Simulation summary

gaseous Mo(acac)⁻, quintet, anion of: (acetylacetonato)molybdenum by PBE0-D3(BJ)//ωB97X-D3(BJ) (remark: a ground state's spin is unsure) -> electronic energy of the septet relative to the quintet 0.15 eV
gaseous MnF2⁻, quintet, anion of: manganese difluoride by r²SCAN-D4//ωB97X-D3(BJ) -> electronic energy of the septet relative to the quintet 0.31 eV
gaseous Mo(NH2)⁻, quintet, anion of: amidomolybdenum by PBE0-D3(BJ)//ωB97X-D3(BJ) -> electronic energy of the septet relative to the quintet 0.13 eV
gaseous W(PH3), name: (phosphine)tungsten by PBE0-D3(BJ)//ωB97X-D3(BJ) (remark: a ground state's spin is unsure; the neutral has a lower form) -> electronic energy of the septet relative to the quintet -0.25 eV
gaseous ReH2⁺, quintet, cation of: rhenium dihydride by PBE0-D3(BJ)//ωB97X-D3(BJ) -> electronic energy of the septet relative to the quintet 0.37 eV
gaseous MnCl2⁺, quintet, cation of: manganese dichloride by PBE0-D3(BJ)//ωB97X-D3(BJ) -> electronic energy of the septet relative to the quintet 0.49 eV
gaseous CrH⁻, quintet, anion of: chromium monohydride by r²SCAN-D4//ωB97X-D3(BJ) (remark: a ground state's spin is unsure) -> electronic energy of the septet relative to the quintet -0.05 eV
gaseous MnCp(OH)⁻, quintet, anion of: (cyclopentadienyl)(hydroxo)manganese by r²SCAN-D4//ωB97X-D3(BJ) -> electronic energy of the septet relative to the quintet 0.21 eV